| Compound | System | Functional | Remark | Result |
|---|---|---|---|---|
| clean Si(001)-2×1 | reaction Si2Cl6(g) → Si2Cl5* + Cl* (dissociative adsorption; the two halves go to the two atoms of one dimer) at whichever two nearby dimer atoms give the lowest path (bare Si and bare Si), 2.36 nm² cell | rev-vdW-DF2//r²SCAN+rVV10 | r2SCAN+rVV10 missed its lab check on barriers; a lower path may exist | Ea (relative to the adsorbed state) 0.39 eV; ETS − E(separated reactants) -0.23 eV; reverse barrier height Eb,rev 2.23 eV; energetic span of the reaction path (largest rise from any state to a later one) 0.39 eV |
| amorphous SiO2 with 4.1 F per nm² | etch step (*O)2SiF2 + H2O(g) → (*O)SiF2(OH) + *OH (H2O breaking the Si-O back bond), at the Si that starts bonded to F at 1.56, F at 1.58, O at 1.60 and O at 1.61 Å, whose 1.61 Å bond breaks, 1.45 nm² cell | rev-vdW-DF2//r²SCAN+rVV10 | r2SCAN+rVV10 missed its lab check on barriers; one patch of a glass that a learned potential made; one site of one small amorphous model; the surface is metastable, as it has a lower form | forward barrier from the adsorbed state 1.09 eV; energy of the transition state with respect to the infinitely separated reactants 0.78 eV; back-reaction barrier 0.83 eV; overall Ea (max. rise from any state to a later state) 1.09 eV |